DFT results

ordered Ge$_{0.2}$Si$_{0.8}$C (space group I$\bar{4}$m2, no. 119)
functional: r²SCAN0
computed E$_{g}$^dir: 3.411 eV

NiMg (space group Pm$\bar{3}$m, no. 221)
functional: PBE
V/N: 14.5 Å^3/atom

Cd3S2Se (space group R3)
functional: mBJ
computed E$_{g}$^dir: 2.342 eV

ordered W$_{0.5}$Mo$_{0.5}$Se$_{0.5}$TeS$_{0.5}$ (space group P3m1, no. 156), ε$_{biax}$ = +1% in the (0001) plane
functional: PBEsol
directionally averaged hole effective mass (harmonic mean): 0.880 mₑ

MgSnO$_{2}$ (space group P4mm, no. 99), 2 GPa
functional: HSE06@PBE
computed VBM–CBM gap: 1.99 eV

ordered CsSnCl$_{1.5}$Br$_{1.5}$ (space group Cm, no. 8)
functional: LDA
E$_{f}$: -1.53 eV/atom

PtCoAl$_{4}$ (space group P4/mmm, no. 123)
functional: r2SCAN
wavenumber of the lowest-lying optical phonon at the Brillouin zone centre (negative if imaginary): 112.1 cm⁻¹

ordered Ga$_{0.5}$Al$_{0.5}$As$_{0.5}$Sb$_{0.5}$ (space group Pmm2, no. 25), ε$_{biax}$ = -2% in the (001) plane
functional: PBE
longest Al–X distance (X = first-shell neighbor): 2.644 Å
ε$_{⊥}$ (normal to the (001) plane): 1.774 %